First-principles data

Compound & Space group & Case & Method & Remark & Result \\
\hline
Ir & Fm-3m & off-center N on Ir's site & r2SCAN & not checked against measurements & defect formation energy relative to the lowest-energy N site 0.83 eV \\
aqueous conversion of [Fe(C3H4N2)(OH)(H2O)4]²⁺ (octahedral, sextet, ligand bound by 1 ring N, protonated at ring N) to [Fe(C3H4N2)(OH)(H2O)3]²⁺ (trigonal bipyramidal, sextet, ligand bound by 1 ring N, protonated at ring N) & - & balanced by liquid water; ligand, in any protonation state: imidazole & ωB97M-V/SMD//B3LYP-D4 with no outer waters & not checked against measurements & standard Gibbs energy difference (products − reactants) at 25 °C 26.8 kJ mol⁻¹ \\
AlN with an amorphous structure & - & reaction Al-N + NH3 → Al-NH2 + H-N of one molecule with one Al-N bond, at one 2.06 Å bond picked as typical, with the attacked Al bonded to 4 N, and the leaving N to 5 Al at angles of 90°, 96°, 110° and 154° to the bond & r²SCAN+rVV10 & this method missed its lab check on reaction energies; a learned potential made the glass; other bonds change too; the search is unsure in glasses with a metal; the molecule falls apart with no barrier; includes a lasting rearrangement of the glass & reaction free energy (25 °C, 1 bar of each gas) 3.74 eV; reaction free energy (400 °C, 1 bar of each gas) 4.46 eV; reaction free energy (900 °C, 1 bar of each gas) 5.41 eV \\
a-InGaZnO₄ model prepared by cooling at 3 K/ps & - & Ga atom (bonded to 5 O; 3.70 Å from the defect) at an O vacancy holding one H (charge +1; as H on metal; the missing O was bonded to 2 Ga and 1 Zn; nearest metals Ga at 1.8 Å, Ga at 2.0 Å, Zn at 2.7 Å, Zn at 2.9 Å and Zn at 3.2 Å) & r2SCAN & such values missed their lab check; a learned potential made the glass & ⁷¹Ga quadrupolar coupling constant C_Q 17.9 MHz; η (EFG) 0.81 \\
non-crystalline In–Ga–Zn oxide with [In]:[Ga]:[Zn] = 3:1:2 & - & O atom (bonded to 3 In and 1 Ga; 3.81 Å from the defect) at interstitial H (charge +1; as a hydroxyl; nearest metals In at 2.6 Å, In at 2.6 Å, In at 2.7 Å, Ga at 2.8 Å and Ga at 2.9 Å) & LAK on r²SCAN geometries & such values missed their lab check; a learned potential made the glass & ¹⁷O quadrupolar coupling constant C_Q -3.21 MHz \\
fluorine-passivated Si(100)-2×1 surface with one fluorine atom on each dimer atom & - & etch step F2(g) → F (on a further Si) + F (on a further Si and its neighbour Si), with the surface's Si-Si parted (the first reaction of F2 near the C-Si dimer bond of (*Si)2(*SiF)CF; C in place of the reacting Si atom), A_cell = 1.18 nm² & r²SCAN+rVV10 & not checked against measurements & reactant adsorption energy (negative if bound) -0.25 eV; reaction energy from separated reactants to product -6.09 eV \\
brookite TiO₂(210) (Pbca, free-standing slab, 6 cation layers) & - & hkl relative to a 9.2 Å × 5.4 Å × 5.1 Å cell, unpassivated & one-shot HSE06 on r²SCAN+rVV10 orbitals and geometries & not checked against measurements; one-shot gaps come out too wide in this compound; the k-mesh can miss a band edge & electron affinity measured from the bulk E_C to the mean of the two surface vacuum levels 3.99 eV \\
wurtzite Al0.83Sc0.17N with Ga on 8.33% of the cation sites & - & stress-free, one quasi-random Al36Sc8Ga4N48 cell & r²SCAN+rVV10 & - & longitudinal sound velocity v_33^D 9.57 km s⁻¹ \\
gas-phase EI fragmentation GeCl₃(O₂CH) + e⁻ → [O₂CH]⁺ (rearrangement ion) + GeCl₃ + 2e⁻ & - & - & B2GP-PLYP-D3(BJ)//ωB97X-D3(BJ) & not checked against measurements & thermochemical threshold E_th(0 K) 11.35 eV \\
gaseous V(NH2)2⁻ & - & quintet, anion of: diamidovanadium & PBE0-D3(BJ)//ωB97X-D3(BJ) & the triplet is spin-contaminated, so the true gap may differ much; a ground state's spin is unsure; the ion may have a lower form & triplet energy relative to the quintet (without ZPE) 0.16 eV \\
Ag & Fm3̄m & Ti_Ag at the (111) intrinsic stacking fault & PBEsol on r²SCAN geometries & not checked against measurements; this method finds another magnetic state & segregation energy at the site closest to the fault plane (negative = bound) 0.043 eV; ΔE_seg (most favorable site near the fault, negative = segregation favored) 0.006 eV \\
a free-standing (011) film of 5 cation layers cut from non-polar orthorhombic (Pbcn) ZrO2 & - & indexed on a 5.0 × 5.6 × 5.2 Å cell, bare & r²SCAN+rVV10 & not checked against measurements; the Pbcn crystal isn't quite a minimum; it may have no barrier to the lower form; only metastable & layer-resolved ECoN averaged over both slab faces, cation layer 1 from the surface 4.3; layer-resolved ECoN averaged over both slab faces, cation layer 2 from the surface 5.4; layer-resolved ECoN averaged over both slab faces, cation layer 3 from the surface 5.6 \\
pair of neutral Tc atoms in vacuum & - & lowest-energy state found, zero impact parameter, as a function of c.m. collision energy & scalar-relativistic r²SCAN & not checked against measurements; r2SCAN's free Tc atom has a configuration that isn't the lowest in CCSD(T) & classical turning point at 1 eV 1.625 Å; classical turning point at 3 eV 1.575 Å; classical turning point at 10 eV 1.470 Å; classical turning point at 30 eV 1.319 Å; classical turning point at 100 eV 1.109 Å; classical turning point at 300 eV 0.903 Å \\
amorphous In-Ga oxide (In:Ga = 1:1) & - & O atom (bonded to 1 In and 2 Ga; to 2 In and 2 Ga without the defect; 2.34 Å from the defect) at an O vacancy holding two H (charge +2; as one H on metal and a hydroxyl; the missing O was bonded to 1 In and 2 Ga; nearest metals Ga at 1.6 Å, In at 2.1 Å, Ga at 2.7 Å, Ga at 3.0 Å and In at 3.2 Å) & r2SCAN & not checked against measurements; a learned potential made the glass; without the cell's charged background, about 0.2 eV higher per unit of positive charge; with the core hole its sign may differ & initial-state contribution to the O 1s binding energy shift from the average over O atoms in the defect-free film 0.14 eV; initial-state O 1s core-level binding energy shift relative to the same atom in the defect-free structure -0.01 eV \\
amorphous SiO₂ with 4.1 OH/nm² & - & reaction O-[C3H9Si]* + HfCpCl3 → O-Hf(C5H5)Cl2* + [C3H9Si]Cl (HfCpCl3 = trichloro(cyclopentadienyl)hafnium) at a full inhibitor layer of (dimethylamino)trimethylsilane (bound by SiMe3(NMe2) + H* → SiC3H9* + C2H7N; 2.8 per nm²), 1.45 nm² periodic slab, gas held at 10 Pa & transition-state theory on optB88-vdW//r²SCAN+rVV10 & not checked against measurements; one patch of a glass that a learned potential made; the slab has a lower form; with estimated vibrations & E_a(from adsorbed state, 250 °C) in the Arrhenius rate law 1.85 eV; lg(k/s⁻¹) for the reaction starting from the adsorbed state, 250 °C -6.4; log10 of the reverse rate constant in s⁻¹ at 250 °C 0.9; log10 of the reaction probability per impingement at T = 250 °C -17.9 \\
amorphous oxide of In and Zn in the atomic ratio 1:3 & - & Zn atom (bonded to 4 O; 3.59 Å from the defect) at interstitial H (charge +1; as a hydroxyl; nearest metals Zn at 2.5 Å, Zn at 2.5 Å, Zn at 2.6 Å, Zn at 2.6 Å and Zn at 2.6 Å) & HSE06 on r²SCAN geometries & such values missed their lab check; a learned potential made the glass; includes a lasting rearrangement of the glass & ⁶⁷Zn NQCC (C_Q) 24.2 MHz \\